Computed values

Task: estimate the r²SCAN result for Si on the Ta site at the (10-12) twin boundary in WC-type TaN (on the Ta site under the strongest compression, 1 solute/0.69 nm²) (remark: not checked against measurements).
Answer: segregation energy from a substitutional site in bulk TaN (negative if bound) -0.06 eV